{"formula": "hexagonal Ba1 Ga1 Zn1", "sg": "P63/mmc", "case": "cesium at the barium position (Cs_{Ba}), substitution level 1/8", "xc": "DFT-r2SCAN", "near-Fermi-level density of states (DOS, window half-width ≈ 0.4 eV) [states/eV per atom]": 0.779}
{"formula": "cubic Al1 O1 Sc3", "sg": "Pm-3m", "case": "zinc at the aluminum position (Zn_{Al}), substitution level 1/8", "xc": "DFT-PBEsol", "near-Fermi-level density of states (DOS, window half-width ≈ 0.4 eV) [states/eV per atom]": 0.612}
{"formula": "tetragonal Au1 Rh2 Ti3", "sg": "P4/mmm", "case": "niobium at the titanium position (Nb_{Ti}) (next to 8 Rh and 4 Ti), substitution level 1/12", "xc": "rev-vdW-DF2", "near-Fermi-level density of states (DOS, window half-width ≈ 0.4 eV) [states/eV per atom]": 1.207, "degree of spin polarisation around E_F [%]": 3.13, "maximum local spin moment [μB]": 0.322}
{"formula": "SnGe8Si", "sg": "R3m", "case": "In substituting for Ge (site 4 of 8), 1 in 24", "xc": "DFT-r2SCAN", "near-Fermi-level density of states (DOS, window half-width ≈ 0.4 eV) [states/eV per atom]": 0.118}
{"formula": "monoclinic Hf4 N4 Ti1 V1", "sg": "Cm", "xc": "DFT-r2SCAN", "near-Fermi-level density of states (DOS, window half-width ≈ 0.4 eV) [states/eV per atom]": 0.432, "VRH shear modulus G [GPa]": 137.8, "E_VRH [GPa]": 343.1, "E_mix (ref. Hf2TiN2 and Hf2VN2, both C2/m) [meV per atom]": 10.18, "VRH Poisson's ratio": 0.244, "polycrystalline P-wave velocity [km/s]": 6.001}
{"formula": "Ba2PtAs2", "sg": "C2/m", "case": "Si substituting for As (3-fold site), 1 in 12", "xc": "DFT-HSE06", "near-Fermi-level density of states (DOS, window half-width ≈ 0.4 eV) [states/eV per atom]": 0.257}
{"formula": "monoclinic Mg2 Pd3 Sb1", "sg": "C2/m", "xc": "GAM", "near-Fermi-level density of states (DOS, window half-width ≈ 0.4 eV) [states/eV per atom]": 0.352}
{"formula": "Sc6O", "sg": "P-31m", "case": "neutral O vacancy, 28-atom cell", "xc": "DFT-PBEsol", "near-Fermi-level density of states (DOS, window half-width ≈ 0.4 eV) [states/eV per atom]": 1.448}
{"formula": "hexagonal Ru1 V3 Zr2", "sg": "P63/mmc", "xc": "DFT-r2SCAN", "near-Fermi-level density of states (DOS, window half-width ≈ 0.4 eV) [states/eV per atom]": 0.958}
{"formula": "orthorhombic Al8 Cu2 Ir1 Ru1", "sg": "C222", "case": "gallium at the aluminum position (Ga_{Al}) (next to 11 Al, 2 Cu, 1 Ir and 1 Ru), substitution level 1/24", "xc": "DFT-PBEsol", "near-Fermi-level density of states (DOS, window half-width ≈ 0.4 eV) [states/eV per atom]": 0.384}
{"formula": "tetragonal Ba1 Ga3 Mg1", "sg": "I-4m2", "case": "neutral barium antisite on the magnesium site (Ba_{Mg}), 25-site supercell", "xc": "WC", "near-Fermi-level density of states (DOS, window half-width ≈ 0.4 eV) [states/eV per atom]": 0.408}
{"formula": "tetragonal Cu3 Ge4 La2 Pd1", "sg": "P-4m2", "xc": "DFT-r2SCAN", "near-Fermi-level density of states (DOS, window half-width ≈ 0.4 eV) [states/eV per atom]": 0.406}
{"formula": "rhombohedral perovskite LaCuO3", "case": "magnesium at the lanthanum position (Mg_{La}), 25% Mg-doped", "xc": "DFT-r2SCAN", "near-Fermi-level density of states (DOS, window half-width ≈ 0.4 eV) [states/eV per atom]": 0.263}
{"formula": "trigonal Au2 Ca3 Sb4 Zn2", "sg": "P-3m1", "case": "lutetium at the calcium position (Lu_{Ca}) (12-fold site), substitution level 1/9", "xc": "HSE12s", "near-Fermi-level density of states (DOS, window half-width ≈ 0.4 eV) [states/eV per atom]": 0.231}
{"formula": "ScZrCoSi2", "sg": "C2/m", "case": "neutral Co-on-Zr antisite, 30-atom cell", "xc": "DFT-PBEsol", "near-Fermi-level density of states (DOS, window half-width ≈ 0.4 eV) [states/eV per atom]": 0.667, "degree of spin polarisation around E_F [%]": -2.69, "net μ_spin per cell [μB]": 0.628, "maximum local spin moment [μB]": 0.746}
{"formula": "orthorhombic Al1 Sn3 Sr2 Zn4", "sg": "C222", "case": "indium at the zinc position (In_{Zn}) (site 2 of 3), substitution level 1/12", "xc": "r2SCAN+rVV10", "near-Fermi-level density of states (DOS, window half-width ≈ 0.4 eV) [states/eV per atom]": 0.217}
{"formula": "orthorhombic Ge1 La1 Pd2 Sb1", "sg": "Cmme", "case": "silicon at the germanium position (Si_{Ge}), substitution level 1/6", "xc": "vdW-DF-C09", "near-Fermi-level density of states (DOS, window half-width ≈ 0.4 eV) [states/eV per atom]": 0.439}
{"formula": "θ-Al2Cu", "case": "nickel at the aluminum position (Ni_{Al}), 6.25% Ni-doped", "xc": "DFT-HSE06", "near-Fermi-level density of states (DOS, window half-width ≈ 0.4 eV) [states/eV per atom]": 0.277}
{"formula": "InAl2N2As", "sg": "Cm", "xc": "HSE03", "near-Fermi-level density of states (DOS, window half-width ≈ 0.4 eV) [states/eV per atom]": 0.039}
{"formula": "trigonal La1 Pd1 Sn1", "sg": "P31m", "xc": "TM", "near-Fermi-level density of states (DOS, window half-width ≈ 0.4 eV) [states/eV per atom]": 0.405}
{"formula": "orthorhombic Ga1 Mg6 Zn1", "sg": "Amm2", "case": "cadmium at the gallium position (Cd_{Ga}), substitution level 1/8", "xc": "optB86b-vdW", "near-Fermi-level density of states (DOS, window half-width ≈ 0.4 eV) [states/eV per atom]": 0.378}
{"formula": "β-Ti3Au", "sg": "Pm-3n", "xc": "PBEsol+SOC", "near-Fermi-level density of states (DOS, window half-width ≈ 0.4 eV) [states/eV per atom]": 1.071}
{"formula": "monoclinic Hf2 Sc1 Zn9", "sg": "C2/m", "case": "gallium at the zinc position (Ga_{Zn}) (site 2 of 3), substitution level 1/27", "xc": "DFT-HSE06", "near-Fermi-level density of states (DOS, window half-width ≈ 0.4 eV) [states/eV per atom]": 0.491}
{"formula": "orthorhombic In1 Mg5", "sg": "Cmmm", "case": "neutral indium antisite on the magnesium site (In_{Mg}) (site 3 of 3), 36-site supercell", "xc": "DFT-r2SCAN", "near-Fermi-level density of states (DOS, window half-width ≈ 0.4 eV) [states/eV per atom]": 0.397}
{"formula": "tetragonal Mn2 Nb1 V1", "sg": "P4/mmm", "case": "magnesium at the manganese position (Mg_{Mn}), 12.5% Mg-doped", "xc": "DFT-PBEsol", "near-Fermi-level density of states (DOS, window half-width ≈ 0.4 eV) [states/eV per atom]": 0.683}
{"formula": "tetragonal Cu2 Mg1 Se4 Sn1", "sg": "P-42m", "case": "iodine at the selenium position (I_{Se}), 12.5% I-doped", "xc": "DFT-r2SCAN", "near-Fermi-level density of states (DOS, window half-width ≈ 0.4 eV) [states/eV per atom]": 0.182}
{"formula": "cubic Al1 Cr6 P1", "sg": "Pm-3", "case": "chlorine at the phosphorus position (Cl_{P}), substitution level 1/4", "xc": "DFT (LDA)", "near-Fermi-level density of states (DOS, window half-width ≈ 0.4 eV) [states/eV per atom]": 0.784}
{"formula": "Hf3Pd3Zn2", "sg": "P63/mcm", "case": "Li substituting for Pd, 1 in 12", "xc": "DFT-PBEsol", "near-Fermi-level density of states (DOS, window half-width ≈ 0.4 eV) [states/eV per atom]": 0.629}
{"formula": "hexagonal Al1 C2 Ta2 Zr1", "sg": "P63/mmc", "case": "neutral zirconium antisite on the aluminum site (Zr_{Al}), 48-site supercell", "xc": "DFT-PBEsol", "remark": "doubtful: the average over energy may be far from the value at the Fermi level itself, and can even change the other way", "near-Fermi-level density of states (DOS, window half-width ≈ 0.4 eV) [states/eV per atom]": 0.331}
{"formula": "orthorhombic Mo3 Nb2 Ta1", "sg": "Pmma", "xc": "r2SCAN-L", "near-Fermi-level density of states (DOS, window half-width ≈ 0.4 eV) [states/eV per atom]": 0.762}
{"formula": "tetragonal Al2 Cu4 Sc1 Ti1", "sg": "P4/mmm", "xc": "r2SCAN+SOC", "near-Fermi-level density of states (DOS, window half-width ≈ 0.4 eV) [states/eV per atom]": 0.299}
{"formula": "tetragonal Cu1 F6 Ni1 Tl2", "sg": "P4/mmm", "case": "lead at the thallium position (Pb_{Tl}), substitution level 1/6", "xc": "DFT-PBEsol", "remark": "not the ground state", "near-Fermi-level density of states (DOS, window half-width ≈ 0.4 eV) [states/eV per atom]": 0.224, "degree of spin polarisation around E_F [%]": 24.06, "net μ_spin per cell [μB]": 4.216, "maximum local spin moment [μB]": 1.630}